(101) surface of α-cristobalite SiO2 with 4.9 Q³ silanols per nm², reaction B-O-H* + GaMe3 → B-O-GaMe2* + CH4 (next cycle's ligand exchange; following O-H* + BCl3 → O-BCl2* + HCl and then O-BCl2* + H2O → O-BCl(OH)* + HCl and then O-BCl(OH)* + H2O → O-B(OH)2* + HCl; the grafted B is bonded to one O of the surface), 1.63 nm² supercell by r²SCAN+rVV10 (remark: charges from the smooth valence density) → Bader charge on the reacting O atom in the transition state -1.46 e, Bader charge on the reacting H atom in the transition state 0.41 e, Bader charge on the reacting Ga atom in the transition state 1.40 e, Bader charge on the reacting C atom in the transition state -0.41 e